- amorphous SiO2 with 4.1 OH per 100 Å² of surface, RuO4 adsorbed on a full inhibitor layer of 1,2,4-triazole (bound by triazole + OH* → C2H2N3* + H2O; 3.4 per nm²), 1.45 nm² surface unit cell: optB88-vdW//r2SCAN+rVV10 (remark: not checked against measurements; one patch of a glass that a learned potential made; the slab has a lower form) E_ads of the molecule (negative = bound) -0.53 eV
- W(110) (clean surface), tetrakis(tert-butoxo)hafnium adsorbed on a full inhibitor layer of butylphosphonic acid (bound by BuPO3H2 → PC4H10O3* + ½ H2; 5.4 per nm²), 1.48 nm² surface unit cell: rev-vdW-DF2//r2SCAN+rVV10 (remark: not checked against measurements) E_ads of the molecule (negative = bound) -0.73 eV
- amorphous HfO2 with 6.7 OH per 100 Å² of surface, H2O adsorbed on a full inhibitor layer of hexamethyldisilazane (bound by SiMe3(NHSiMe3) + H* → SiC3H9* + SiC3H11N; 2.5 per nm²), 1.19 nm² surface unit cell: rev-vdW-DF2//r2SCAN+rVV10 (remark: r2SCAN+rVV10 missed its lab check on layers' densities and losses; one patch of a glass that a learned potential made) E_ads of the molecule (negative = bound) -0.85 eV
- amorphous Si3N4 surface with 4.3 F atoms and 4.3 NH groups per nm², HfCl4 adsorbed, 1.16 nm² surface unit cell: r2SCAN+rVV10 (remark: not checked against measurements; one patch of a glass that a learned potential made; the slab has a lower form) E_ads of the molecule (negative = bound) -0.98 eV
- bare Mo(110), MoCl5 adsorbed on a full inhibitor layer of isopropanol (bound by iPrOH → C3H7O* + ½ H2; 3.9 per nm²), 1.54 nm² cell: optB88-vdW//r2SCAN+rVV10 (remark: not checked against measurements; the inhibitors move aside, over an unknown barrier) E_ads of the molecule (negative = bound) -4.27 eV
- TiN(111) terminated by a full O overlayer where the next N plane would sit, with one H per three O, tetrakis(dimethylamido)hafnium adsorbed on a full inhibitor layer of trimethoxy(propyl)silane (bound by Si(nPr)(OMe)3 + H* → SiC5H13O2* + CH4O; 1.8 per nm²), less one molecule per cell,, 1.62 nm² surface unit cell: r2SCAN+rVV10 (remark: not checked against measurements) E_ads of the molecule (negative = bound) -1.02 eV
- amorphous Al2O3 with 7.2 OH per 100 Å² of surface, MoCl5 adsorbed on a full inhibitor layer of butanoic acid (bound by nPrCOOH + OH* → C4H7O2* + H2O; 4.5 per nm²), less one molecule per cell,, 1.11 nm² surface unit cell: HSE06-D3(BJ)//r2SCAN+rVV10 (remark: not checked against measurements; one patch of a glass that a learned potential made; the reference layer relaxed to a lower form; the slab has a lower form) E_ads of the molecule (negative = bound) -1.47 eV
- bare Ru(0001), HfI4 adsorbed, 1.01 nm² cell: r2SCAN+rVV10 E_ads of the molecule (negative = bound) -5.67 eV
- bare Cu(111), butanethiol adsorbed, 0.88 nm² cell: RPBE//r2SCAN+rVV10 (remark: not checked against measurements) E_ads of the molecule (negative = bound) 0.22 eV